{"formula": "3C-SiC", "sg": "F-43m, no. 216", "case": "substitutional Cd impurity at the Si site", "xc": "DD-RSH-CAM", "dNN(Cd–C) at q = -2 [angstrom]": 2.15, "displacement of Cd from the lattice site in charge state -2 [angstrom]": 0.00}